First-principles data

Ge_As (site 2 of 2) in a sheet of As2O3 (1 in 8) was studied in HISS, where its calculated HOMO-LUMO gap equals 2.859 eV, its net magnetic moment of the simulation cell (spin only) equals 1 Bohr magnetons and its maximum spin magnetic moment on a single atom equals 0.160 Bohr magnetons.
Zn_Cd (next to 1 Se and 3 Te) in ordered CdSe0.5Te0.5 (No. 156) (1 in 16) was studied in vdW-DF3-opt1, where its calculated HOMO-LUMO gap equals 0.079 eV.
Ba_Sr⁰ (next to 2 Ba and 10 Sr) in Ba2Sr7 (No. 162) (27-atom cell) was studied in HSE06 (remark: doubtful), where its calculated HOMO-LUMO gap equals 0.087 eV.
Within r²SCAN, P_Sn (site 1 of 4) in ordered Si0.5Sn0.5 (No. 156) (1 in 16) (remark: doubtful: the moment doesn't fit the electron count, so bands are partly filled on this k-mesh) is found to have a calculated HOMO-LUMO gap of 0.000 eV.